Calculated properties

- RuRhCo intermetallic [P3m1], neutral point defect Ru_Co, 27-atom cell: HSE (remark: doubtful) net spin magnetic moment per cell 24.77 μB